Computed values

When the gas-phase reaction MoEt4 → MoEt3 + Et is calculated with a collision-limit estimate on PBE0-D3(BJ) (remark: not checked against measurements), the upper-bound log10 k(p→∞) at 200 °C, with k in s⁻¹ is -5.9, the upper-bound log10 k(p→∞) at 300 °C, with k in s⁻¹ is -1.3 and the upper-bound log10 k(p→∞) at 400 °C, with k in s⁻¹ is 1.9.
We ran r2SCAN+rVV10 on a Si atom (in SiH3; bonded to 3 H, and to O of the surface) of reacted SiH4 (split into SiH3 (on Al and O) and H (on Al)) on bare α-Al2O3(0001) (coverage 0.73 per nm²) (remark: other products may be lower) and found that its shortest Si–H bond length is 1.47 Å, its largest bond length d(Si–H) is 1.61 Å, its length of the Si-O bond to the substrate is 1.70 Å and its Δz above the uppermost heavy atom of the adsorbate-free surface is 1.8 Å.
We ran ωB97M-V/C-PCM//B3LYP-D4 on the transformation of Si(NH2)(NHSiH3)3 plus H2O into NH3 plus Si(OH)(NHSiH3)3 under aqueous conditions (undissociated molecules at 1 mol/L in pure water, no explicit solvent) (remark: checked against only a few measurements) and found that its Gibbs free energy of reaction at 25 °C is -55.2 kJ mol⁻¹.
We ran HSE06 on Mn substituting for Hf (MnHf) in monoclinic HfO2 (in its lowest form at each charge) (remark: the supercell may bias an open shell's anisotropy; not checked against measurements) and found that its Fermi level above E_V at which the stable charge state changes between -1 and -2, for a hydrostatic volume change of -1.5% is 2.936 eV, its Fermi level above E_V at which the stable charge state changes between -1 and -2, for a hydrostatic volume change of +1.5% is 2.753 eV, its CTL (-1/-2) referenced to the valence band edge, +2% in-plane biaxial strain on (001) is 2.606 eV, its CTL (-1/-2) referenced to the valence band edge at -1% strain, uniaxial loading along [100] is 2.903 eV and its CTL (-1/-2) referenced to the valence band edge at +1% strain, uniaxial loading along [100] is 2.777 eV.
When the gas-phase dissociation SiMe3(NHtBu)⁺ → SiMe3 + NHtBu⁺ (rearranged) is calculated with ωB97M-V//ωB97X-D3(BJ) (remark: not checked against measurements), the energy of dissociation at 0 K is 1.51 eV.
We ran transition-state theory on r2SCAN+rVV10 on the reaction Hf(MeCp)2Me(OMe) → Hf(MeCp)2(OMe)* + Me* (Hf(MeCp)2Me(OMe) = methoxo(methyl)bis(methylcyclopentadienyl)hafnium) at a full inhibitor layer of trimethoxy(propyl)silane (bound by Si(nPr)(OMe)3 → SiC6H15O3* + ½ H2; 1.9 per nm²) on clean Ru(0001) surface (1.57 nm² cell, gas at 10 Pa) (remark: not checked against measurements; an unconfirmed saddle; with estimated vibrations) and found that its log₁₀ of the Arrhenius prefactor for the surface reaction starting from the adsorbed state, in s⁻¹, at 250 °C is 10.4 and its lg(k/s⁻¹) for the reaction starting from the adsorbed state, 250 °C is -10.2.
When the etch step (*O)2Si(OH)2 + HF(g) → (*O)SiF(OH)2 + *OH (HF breaking the Si-O back bond) on α-quartz SiO2(0001) with 9.7 geminal silanols per nm² (1.44 nm² cell) is calculated with RPBE//r2SCAN+rVV10 (remark: r2SCAN+rVV10 missed its lab check on barriers), the intrinsic activation energy (relative to the adsorbed reactant) is 1.74 eV, the E_TS − E_separated reactants is 1.45 eV and the backward reaction barrier is 1.03 eV.
When polar orthorhombic Hf0.5Zr0.5O2 (space group Pca2_1) with 12.5% of the cations replaced by Lu and 12.5% by Ta (stress-free, one quasi-random Hf12Zr12Lu4Ta4O64 cell) is calculated with r2SCAN+rVV10 (remark: not checked against measurements), the VRH bulk modulus is 210 GPa and the shear modulus (Voigt–Reuss–Hill average) is 111 GPa.
When the reactant complex of the gas-phase ligand exchange Rh(acac)(cod) + Al(CH3)3 → Rh(CH3)(cod) + Al(acac)(CH3)2 (singlet; acac: acetylacetonate, cod: 1,5-cyclooctadiene) is calculated with ωB97M-V//ωB97X-D3(BJ) (remark: not checked against measurements), the enthalpy minus the summed enthalpies of the isolated reactants, all at 298 K is -75.0 kJ mol⁻¹.
We ran HSE06 on r2SCAN geometries on an In atom (bonded to 6 O at 2.13 to 2.27 Å) in a-InGaZnO4 (defect-free, quenched sample 5) (remark: such values missed their lab check, which had only other elements; a learned potential made the glass; the sign means little, as η is near 1) and found that its ¹¹⁵In NQCC (C_Q) is 103 MHz.
When an interstitial N atom (N_i) in monoclinic ZrO2 [P21/c, #14] (charge +1) is calculated with r2SCAN (remark: such values missed their lab check), the mean initial-state O 1s binding energy shift of 2 atoms at 1.5 Å from the defect centre, relative to the pristine crystal is 2.24 eV, the initial-state O 1s core-level binding energy shift relative to the pristine crystal for an atom 2.4 Å from the defect center is 0.21 eV, the initial-state O 1s core-level binding energy shift relative to the pristine crystal for an atom 2.5 Å from the defect center is 0.07 eV, the initial-state O 1s core-level binding energy shift relative to the pristine crystal for an atom 2.7 Å from the defect center is 0.08 eV, the initial-state O 1s core-level binding energy shift relative to the pristine crystal for an atom 2.8 Å from the defect center is 0.19 eV and the initial-state O 1s core-level binding energy shift relative to the pristine crystal for an atom 3.0 Å from the defect center is 0.34 eV.
We ran r2SCAN ΔSCF on r2SCAN+rVV10 geometries on a C atom (in C2H5; bonded to 3 H and C, and to Ti of the surface) of reacted GaEt3 (split into C4H10Ga (on Si and Ti) and C2H5 (on Si and Ti)) on clean C54-TiSi2(001) slab (coverage 0.64 per nm²) (remark: its lab check passed, but had no case like this; the thin slab distorts; the surface is metastable, as it has a lower form; other products may be lower) and found that its C 1s BE (vs. E_F, one-point calibration to experiment) is 285.32 eV.
We ran CCSD(T)//ωB97X-D3(BJ) on the gas-phase dissociative electron attachment e⁻ + ZrCpF → ZrCp⁻ + F (remark: not checked against measurements) and found that its thermochemical reaction threshold ΔE(0 K) is 6.12 eV.
When Pd substituting for In (PdIn) in bixbyite In2O3 (S6-symmetric In site, charge +1, no free-carrier scattering, 1e20 defects/cm³) is calculated with PBEsol (partly with r2SCAN force constants) + T-matrix and Boltzmann transport (remark: the same calculation in r2SCAN missed its lab check on dopants that give free carriers; the defect's scattering is probably a little low), the average rate of phonon scattering by defects at 0.5 THz from bond-stiffness changes alone is 0.022 ns⁻¹, the average rate of phonon scattering by defects at 1 THz from bond-stiffness changes alone is 0.29 ns⁻¹, the average rate of phonon scattering by defects at 1.5 THz from bond-stiffness changes alone is 1.2 ns⁻¹, the average rate of phonon scattering by defects at 2 THz from bond-stiffness changes alone is 3.6 ns⁻¹, the average rate of phonon scattering by defects at 3 THz from bond-stiffness changes alone is 25 ns⁻¹ and the average rate of phonon scattering by defects at 4 THz from bond-stiffness changes alone is 38 ns⁻¹.
When perovskite-phase KTaO3 ((001) film at 0% biaxial strain, space group Pm-3m, pseudocubic axes a ≤ b) is calculated with PBEsol (remark: the same calculation in r2SCAN+rVV10 missed its lab check; r2SCAN+rVV10 missed a lab check of how strain shifts anatase's soft mode; the soft mode is very sensitive to the pseudopotentials), the a-axis soft-mode frequency is 72 cm^-1, the soft-mode frequency (E ∥ b) is 72 cm^-1, the frequency of the c-polarised soft phonon is 74 cm^-1, the soft-mode fraction of the ionic dielectric tensor component ε_ion,aa is 0.97, the relative contribution of the soft mode to the lattice dielectric constant along b is 0.97 and the fraction of the c-axis ionic permittivity due to the soft mode is 0.97.
When H3PO4-mediated Si–N bond cleavage in the Si(NH2)F2-N(SiH3)2 cluster model of SiN_x in water (3 further explicit waters, etchant at 1 mol/L, associative path) is calculated with PBE0-D3(BJ)/SMD//B3LYP-D4 (remark: this method missed its lab check; the change with temperature is unreliable; ωB97M-V's Si-N barriers are far below those from measured etch rates), the log10 of the pseudo-first-order Eyring rate constant per bond in s⁻¹ at 80 °C and 1 mol/L etchant is 5.5 and the log10 of the pseudo-first-order Eyring rate constant per bond in s⁻¹ at 160 °C and 1 mol/L etchant is 4.8.